DFT results

Compound & Space group & Case & observed & Method & Remark & Result \\
\hline
tetragonal CaFeGe$_2$Ru & I$\bar{4}$m2, no. 119 & - & - & PET-OMat-S (machine-learned potential) & - & K$_0$ 94 GPa \\
rhombohedral ordered CsSn$_{0.5}$Ge$_{0.5}$I$_3$ & R3m, no. 160 & -2% uniaxial strain along [11-20] & - & PET-MAD-S 1.6 (machine-learned potential) & doubtful: the cells may differ in a second way, such as a distortion that only some of them made, so their differences needn't come from the stated change & average volume per atom 45.8 Å³ per atom \\
Sr2CPNIBr & Pm & - & - & DFT-HSE06 & - & computed minimum direct band gap 3.925 eV \\
PbCdSe2 & P3m1 & - & - & DFT (LDA) & doubtful: it includes the strain energy of another functional's geometry & formation energy -0.41 eV atom⁻¹ \\
Ti3NbFe & C2/m & at 8 GPa & - & DFT (LDA) & - & N(E) within ~0.2 eV of E$_F$ 0.991 states/eV per atom \\
cubic BiNaO$_6$SrTi & F$\bar{4}$3m, no. 216 & - & - & DFT-r2SCAN & - & average volume per atom 12.9 Å³ per atom \\
Ge4SPoTe2 & Fmm2 & - & - & DFT-HSE06 & - & average volume per atom 26.9 Å³ per atom \\
rhombohedral Li$_4$MgP$_2$ & R$\bar{3}$m, no. 166 & - & - & DFT-PBEsol & - & average volume per atom 18.7 Å³ per atom \\
VAu3 & Pm-3m & spins up-up-down-down & - & PBEsol+SOC & - & N(E) within ~0.4 eV of E$_F$ 1.234 states/eV per atom; largest single-site spin moment (m$_{max}$) 2.378 Bohr magnetons; maximum absolute local orbital moment 0.021 Bohr magnetons; energy with respect to the calculation started from parallel spins 144.4 meV per V atom \\
tetragonal CrCuGa$_2$Ir$_2$Mn$_2$ & P$\bar{4}$m2, no. 115 & - & - & DFT-PBEsol & doubtful & N(E) within ~0.2 eV of E$_F$ 0.558 states/eV per atom; degree of spin polarisation around E$_F$ 34.54 %; largest single-site spin moment (m$_{max}$) 2.988 Bohr magnetons \\
hexagonal ClHfI$_3$ & P6$_3$mc, no. 186 & - & - & HSE06+D3 & - & computed minimum direct band gap 4.134 eV \\
tetragonal Cu$_3$NbS$_4$ & I$\bar{4}$2m, no. 121 & - & - & PET-OMAD-S (machine-learned potential) & - & single-crystal elastic constant C44 19.88 GPa; Voigt-Reuss-Hill Poisson ratio ν$_{VRH}$ 0.415; aggregate compressional wave velocity V$_P$ 4.910 km/s; transverse wave speed c$_T$ in a polycrystalline solid 1.873 km/s; Debye temperature from elastic wave velocities 241.1 K \\
PF3 & Ama2 & +0.75% biaxial strain in the (100) plane & - & r2SCAN+D4 & - & conduction-band effective mass 1.87 m₀ \\
trigonal NbSn$_2$Te$_8$Ti & P3m1, no. 156 & - & - & HSE06+D3(BJ) & - & average volume per atom 26.8 Å³ per atom \\
YF3 & Pmmn & - & YF3 (orthorhombic YF3 type, Pnma): density = 5.069 g/cm³ (X-ray density, X-ray diffraction) & DFT-HSE06 & - & cell length a 3.662 angstrom; b-axis lattice constant 4.877 angstrom; lattice parameter c 5.311 angstrom; density 5.110 g/cc; ⟨d$_{NN}$⟩ 2.311 angstrom \\
hexagonal AuZn$_5$ & P$\bar{6}$2m, no. 189 & - & - & DFT-PBEsol & - & formation energy -0.13 eV atom⁻¹ \\
RbK2CoF5 & P4/mbm & - & - & DFT-r2SCAN & - & largest single-site spin moment (m$_{max}$) 2.700 Bohr magnetons \\
orthorhombic Co$_5$IrTaW & Amm2, no. 38 & - & - & DFT-r2SCAN & - & cell length a 4.144 angstrom; b-axis lattice constant 5.207 angstrom; lattice parameter c 8.938 angstrom; density 14.67 g/cc; ⟨d$_{NN}$⟩ 2.493 angstrom \\
rhombohedral ClLi$_4$N & R$\bar{3}$m, no. 166 & - & - & DFT-PBEsol & - & frequency of the lowest Γ-point optical mode (negative values denote imaginary frequencies) 137.9 1/cm; average high-frequency dielectric constant 4.110; directionally averaged long-wavelength refractive index 2.027 \\
Al5Sb3Se3 & Pmm2 & - & - & DFT-PBEsol & - & average volume per atom 28.1 Å³ per atom \\
rhombohedral Cl$_6$CoRh & R$\bar{3}$, no. 148 & at 12 GPa & - & DFT-r2SCAN & doubtful & largest single-site spin moment (m$_{max}$) 0.000 Bohr magnetons; N(E) within ~0.2 eV of E$_F$ 0.476 states/eV per atom; degree of spin polarisation around E$_F$ 73.65 % \\
ZnInPTe & R3m & - & - & N12 & - & Debye temperature from elastic wave velocities 260.6 K \\
orthorhombic AlIn$_2$Sb$_3$ & Imm2, no. 44 & -1% uniaxial strain along [100] & - & DFT-r2SCAN & - & N(E) within ~0.4 eV of E$_F$ 0.322 states/eV per atom; energy difference ΔE with respect to the unstrained lattice 1.139 meV atom⁻¹; uniaxial normal stress (compression negative) -1.381 GPa \\
monoclinic C$_{18}$H$_{15}$NO$_2$ & P2$_1$, no. 4 & at 1.5 GPa & - & HSE06+D3 & - & longest O bond length in the first coordination shell 1.487 angstrom; relative volume variation -8.944 % \\
orthorhombic ordered Ta$_2$Al$_{0.5}$Ga$_{0.5}$ & Cmmm, no. 65 & - & - & DFT-r2SCAN & - & density 13.23 g/cc; ⟨d$_{NN}$⟩ 2.822 angstrom; cell length a 4.839 angstrom; b-axis lattice constant 8.804 angstrom; lattice parameter c 4.836 angstrom; mean Ta-site bond distance (CN = 9) 2.840 angstrom \\
cubic Mn$_2$RuSn & F$\bar{4}$3m, no. 216 & spins up-up-down-down & - & WC & - & net spin moment 0.00 Bohr magnetons per atom \\
Pd8CuNiIn6 & I4/mmm & - & - & SevenNet-l3i5 (machine-learned potential) & without LO-TO splitting & highest-frequency Γ mode without LO–TO splitting 186 1/cm \\
Zr4RhMn & I422 & - & - & PET-OMat-S (machine-learned potential) & - & frequency of the lowest Γ-point optical mode (negative values denote imaginary frequencies) 83.67 1/cm \\
Pb2AlTaO6 & Fm-3m & - & - & DFT-r2SCAN & doubtful: two programs disagree under PBEsol & refractive index at 193 nm 2.213 \\
monoclinic BaCl$_6$Te & C2, no. 5 & - & - & DFT-HSE06 & - & computed energy band gap 2.83 eV \\
hexagonal CSbV$_2$ & P6$_3$/mmc, no. 194 & - & - & HISS+SOC & - & computed energy band gap 0.00 eV \\
triclinic C$_{18}$H$_{16}$Cl$_2$N$_4$O$_2$Se$_2$ & P$\bar{1}$, no. 2 & - & - & rVV10 & without LO-TO splitting & highest-frequency Γ mode without LO–TO splitting 3235 1/cm \\